DFT results

[r²SCAN+rVV10] bare AlN(10-10), Ga atom (bonded to 3 C, and to N of the surface) of intact adsorbed GaEt3, coverage 1.08 per nm² (remark: at best metastable, as a reacted form is lower): shortest bond length Ga-C = 1.98 Å, longest bond length Ga-C = 2.31 Å, bond length Ga-N (to the surface) = 1.97 Å, height above the adsorbate-free surface's top heavy atom = 2.0 Å